First-principles data

At the DFT-r2SCAN level, VPt5 (space group Cmmm) shows a modulus of rigidity of 96.7 GPa, an elastic modulus (E) of 258 GPa, a ν of 0.33, a density of 19 g/cm³, a bulk modulus (K) of 256 GPa and a universal anisotropy factor A$_{U}$ of 0.30.

According to DFT-r2SCAN, trigonal intermetallic Pt$_{2}$Al$_{3}$ (space group #164) (remark: metallic, and in good metals electrons carry most of the heat) has a κ$_{e}$ (Wiedemann–Franz, 300 K) of 120 W/(m·K), a Pugh's ratio B/G of 1.99, a longitudinal wave velocity of 5.37 km s⁻¹, a v$_{t}$ of 2.95 km s⁻¹, a Debye sound velocity v$_{D}$ of 3.28 km s⁻¹, a T$_{Debye}$ of 389 K and a glass limit of κ$_{lat}$ of 0.99 W/(m·K).

According to DFT-r2SCAN, Ti2Co2Pt (space group P4/mbm) has a Drude plasma energy ħΩ_p of 2.81 eV, an RMS Fermi velocity of 2.81 ×10⁵ m/s, a product of resistivity and mean free path of 19.2 ×10⁻¹⁶ Ω m², a minimum plasma frequency of 2.45 eV, a plasma frequency along the direction where it is highest of 3.43 eV and a ρλ along the most favorable axis of 14.7 ×10⁻¹⁶ Ω m².

At the DFT-r2SCAN level, orthorhombic intermetallic MgPd$_{5}$ (space group #65) (remark: metallic, and in good metals electrons carry most of the heat) shows a Pugh's ratio B/G of 3.06, a longitudinal wave velocity of 4.69 km s⁻¹, a v$_{t}$ of 2.24 km s⁻¹, a Debye sound velocity v$_{D}$ of 2.52 km s⁻¹, a T$_{Debye}$ of 304 K and a glass limit of κ$_{lat}$ of 0.84 W/(m·K).

According to DFT-r2SCAN, tetragonal barium magnesium aluminum silicide BaMgAlSi$_{2}$ (space group #119) has a Ba 5d projected DOS at the Fermi level (states/eV per Ba atom) of 0.58, an Al 3p projected DOS at the Fermi level (states/eV per Al atom) of 0.29 and a Si 3p projected DOS at the Fermi level (states/eV per Si atom) of 0.29.

According to DFT-r2SCAN, monoclinic gallium titanium oxide Ga$_{2}$Ti$_{2}$O$_{7}$ (space group #14) has a modulus of rigidity of 29.8 GPa, an elastic modulus (E) of 80.2 GPa, a ν of 0.35, a density of 4.18 g/cm³, a bulk modulus (K) of 73.1 GPa and a universal anisotropy factor A$_{U}$ of 6.9.

At the DFT-r2SCAN level, hexagonal intermetallic Hf$_{2}$CoAl$_{3}$ (space group #194) shows a Drude plasma energy ħΩ_p of 2.69 eV, an RMS Fermi velocity of 2.90 ×10⁵ m/s, a product of resistivity and mean free path of 22.9 ×10⁻¹⁶ Ω m², a minimum plasma frequency of 2.25 eV, a plasma frequency along the direction where it is highest of 3.40 eV and a ρλ along the most favorable axis of 15.5 ×10⁻¹⁶ Ω m².

At the DFT-r2SCAN level, CaCd2P2 (space group P-3m1) shows a main component V$_{zz}$ of the EFG tensor at Ca of 0.46 ×10²¹ V/m², an EFG asymmetry parameter η at the Ca site of 0.00, a modulus of the calcium nuclear quadrupole coupling e²Qq/h of 0.455 MHz, a position of the highest-frequency peak in the calcium NQR spectrum of 0.098 MHz, a main component V$_{zz}$ of the EFG tensor at Cd of 3.95 ×10²¹ V/m² and an EFG asymmetry parameter η at the Cd site of 0.00.

According to DFT-r2SCAN, B2 ScMg has a magnetic moment of 0.0 Bohr magnetons per atom.

At the r2SCAN+U shifted to the HSE06 gap level, orthorhombic Al1 Mn2 O7 Sr2 Y1 (space group #46) shows a static index of refraction (electronic only) of 1.90, an electronic part of the relative permittivity (ε$_{el}$) of 3.62, a refractive index n (λ = 589 nm) of 1.95, a static electronic birefringence of 0.031, a Δn at 589 nm of 0.034 and a photon energy at which the direct absorption coefficient reaches 1 μm⁻¹ of 3.47 eV.

According to DFT-r2SCAN, tetragonal intermetallic Mg$_{2}$IrZn$_{6}$ (space group #136) has an average Bader volume per Mg atom of 5.4 Å^3, an average Bader volume per Ir atom of 24.5 Å^3 and an average Bader volume per Zn atom of 16.2 Å^3.

At the r2SCAN + spin-orbit coupling level, trigonal As2 Ba1 O8 Pt1 (space group #147) shows a valence-band spin splitting of 0.00 meV, a k-linear spin-splitting coefficient of the valence band of 0.00 eV Å, a conduction-band spin splitting Δ$_{c}$ of 0.00 meV and a spin-splitting coefficient α$_{CB}$ of 0.00 eV Å.